Simulation summary

Task: estimate the DFT (PBEsol) result for NiBi₂SiO₆ (space group R3, #146).
Answer: electron band mass 1.53 mₑ

Task: estimate the DFT (PBE) result for Sn₂Sc₂Se₅ (space group Cm, #8).
Answer: electron band mass 0.89 mₑ

Task: estimate the DFT (PBE) result for β-TaNO.
Answer: electron band mass 0.84 mₑ

Task: estimate the DFT (PBE) result for sodium lanthanum titanate (NaLaTi₂O₆) (space group P4/mmm, #123) (remark: doubtful).
Answer: electron band mass 0.60 mₑ

Task: estimate the DFT (PBE) result for Mo₂F₅ (space group C2/c, #15) (remark: not the ground state; doubtful: the run may have ended in a false, metastable or unconverged electronic or spin state).
Answer: electron band mass 1.05 mₑ

Q: What does DFT (r2SCAN) give for K₆Si₂O₇ (space group P2₁/c, #14) (under uniaxial strain of +0.8% in the [010] direction)?
A: The electron band mass is 0.49 mₑ.

Q: What does DFT-LDA give for lead zirconate titanate 50/50 (Pb₂ZrTiO₆) (space group Pmm2, #25) ((100) plane strained biaxially by -0.75%)?
A: The electron band mass is 0.30 mₑ.

Q: What does DFT (PBEsol) give for a 2D sheet of tin(II) selenide (SnSe)?
A: The electron band mass is 0.08 mₑ.

Task: estimate the rev-vdW-DF2 result for Sn3GeO4 (space group Cm).
Answer: electron band mass 0.33 mₑ

Task: estimate the DFT (r2SCAN) result for NaLaHfSnO₆ (space group I4̄, #82) (uniaxially strained by +1.6% along [110], zero transverse strain) (remark: doubtful).
Answer: electron band mass 0.79 mₑ

Q: What does r2SCAN+rVV10 give for MoTe₄Br (space group P1̄, #2) (remark: doubtful)?
A: The electron band mass is 0.44 mₑ.

Q: What does DFT (PBEsol) give for HfZr₂TiSe₈ (space group Amm2, #38) (remark: doubtful: the gap is so narrow that the bands may be inverted)?
A: The electron band mass is 1.52 mₑ.

Task: estimate the DFT (r2SCAN) result for a 2D sheet of ordered GaSe₀.₅S₀.₅ (biaxial strain ε_∥ = -1%) (remark: doubtful).
Answer: electron band mass 0.51 mₑ

Q: What does DFT (PBEsol) give for In₄GaP₄As (space group Cm, #8)?
A: The electron band mass is 0.04 mₑ.

Q: What does DFT (PBEsol) give for SrCaSn2O6 (space group Fm-3m)?
A: The electron band mass is 0.21 mₑ.

Task: estimate the DFT (PBEsol) result for TiGeSi2O8 (space group P3m1).
Answer: electron band mass 4.17 mₑ